Ba3In2Ge2 (Immm), (100) slab, 11.2 Å thin film / PET-MAD-S 1.6 (machine-learned potential) / surface energy σ 0.73 J m⁻²
SrCd2 (Imma), (110) slab, 4.3 Å thin film / r2SCAN+D3(BJ)-ATM / surface energy σ 0.80 J m⁻²
WCo2Al (P4/mmm), (110) slab, 9.6 Å thin film / DFT-LDA (remark: doubtful: it includes the strain energy of another functional's geometry) / surface energy σ 3.16 J m⁻²
Mg3V2O8 (R-3m), (0001) slab, 13.7 Å thin film / HSEsol (remark: doubtful: it includes the strain energy of another functional's geometry) / surface energy σ 1.75 J m⁻²
InRhO3 (Pnma), (001) surface, 7.9 Å film / HSE03 (remark: doubtful: it includes the strain energy of another functional's geometry) / surface energy σ 1.62 J m⁻²
RhAsS (Pca21), (010) slab, 11.5 Å thin film / DFT (r2SCAN) / surface energy σ 1.51 J m⁻²
TiMoN (I41md), (110) surface, 7.4 Å film / DFT (r2SCAN) / surface energy σ 2.87 J m⁻²
Pb3Sn2Se2Te3 (C2/m), (100) slab, 12.8 Å thin film / rSCAN (remark: doubtful: it includes the strain energy of another functional's geometry) / surface energy σ 0.35 J m⁻²
AlNbO4 (P2/c), (001) slab, 7.3 Å thin film / HSE03 (remark: doubtful: it includes the strain energy of another functional's geometry) / surface energy σ 1.48 J m⁻²
URh2Ge2 (P4/nmm), (100) surface, 8.3 Å film / rev-vdW-DF2 (remark: not the ground state; doubtful: it includes the strain energy of another functional's geometry) / surface energy σ 1.43 J m⁻²
K2CuNbSe4 (Fddd), (100) slab, 4.3 Å thin film / HISS (remark: doubtful: it includes the strain energy of another functional's geometry) / surface energy σ 0.91 J m⁻²
La3Ti2N6 (I4/mmm), (101) slab, 11.6 Å thin film / OFR2 (remark: doubtful: it includes the strain energy of another functional's geometry) / surface energy σ 1.31 J m⁻²
BaTeS3 (Pnma), (001) slab, 16.5 Å thin film / SG4 (remark: doubtful: it includes the strain energy of another functional's geometry) / surface energy σ 0.23 J m⁻²
ilmenite-type MgTiO3, (10-11) slab, 16.7 Å thin film / DFT-LDA (remark: doubtful: it includes the strain energy of another functional's geometry) / surface energy σ 1.61 J m⁻²
Ta3Al (Cmcm), (001) slab, 4.7 Å thin film / EAM (force field) / surface energy σ 1.54 J m⁻²
Au4ZnGe (Fddd), (010) slab, 6.7 Å thin film / DFT (PBEsol) / surface energy σ 0.98 J m⁻²
HfFeNiSi2 (I-4m2), (100) slab, 7.4 Å thin film / PET-OMat-S (machine-learned potential) / surface energy σ 2.33 J m⁻²
orthorhombic perovskite CdSnO3, (100) slab, 8.4 Å thin film / HSEsol (remark: doubtful: it includes the strain energy of another functional's geometry) / surface energy σ 1.35 J m⁻²
Cd3SSe2 (P63mc), (10-10) slab, 3.7 Å thin film / DFT (r2SCAN) / surface energy σ 0.30 J m⁻²
Pd8AgZn2 (Immm), (010) surface, 10.3 Å film / HSEsol (remark: doubtful: it includes the strain energy of another functional's geometry) / surface energy σ 1.63 J m⁻²
VPd (Pnma), (110) slab, 5.9 Å thin film / DFT (r2SCAN) (remark: doubtful: the cells may be in different spin or electronic states, so their differences needn't come from the stated change) / surface energy σ 1.63 J m⁻²
Cd2ZnS3 (Pmn21), (010) slab, 12.1 Å thin film / r2SCAN+D4 / surface energy σ 0.59 J m⁻²
AuAg (Imma), (001) surface, 10.1 Å film / EAM (force field) / surface energy σ 1.04 J m⁻²
La2NiAl4Ge2 (I4/mmm), (100) slab, 8.5 Å thin film / hybrid DFT (HSE06) (remark: doubtful: it includes the strain energy of another functional's geometry) / surface energy σ 1.10 J m⁻²
HfPdCuSi2 (I-4m2), (100) slab, 5.6 Å thin film / r2SCAN+D3(BJ)-ATM+SOC (remark: doubtful: it includes the strain energy of another functional's geometry) / surface energy σ 2.22 J m⁻²
CdZn2Se3 (Cc), (010) surface, 12.3 Å film / r2SCAN+D4 / surface energy σ 0.49 J m⁻²
Hf3GaN (Cmcm), (110) slab, 9.5 Å thin film / hybrid DFT (HSE06) (remark: doubtful: it includes the strain energy of another functional's geometry) / surface energy σ 2.35 J m⁻²
Bi3Se3O (P63/m), (0001) slab, 15.1 Å thin film / GAM (remark: doubtful: it includes the strain energy of another functional's geometry) / surface energy σ 0.12 J m⁻²
TiZnBi (I4/mmm), (001) slab, 13.7 Å thin film / DFT (PBEsol) / surface energy σ 0.36 J m⁻²
NiAu (P4/nmm), (110) slab, 8.0 Å thin film / DFT (r2SCAN) / surface energy σ 1.43 J m⁻²
LaGa3 (C2/m), (100) slab, 10.9 Å thin film / DFT (PBEsol) / surface energy σ 0.98 J m⁻²
Ca2MgO3 (P-3m1), (11-20) slab, 9.7 Å thin film / DFT-LDA (remark: doubtful: it includes the strain energy of another functional's geometry) / surface energy σ 1.86 J m⁻²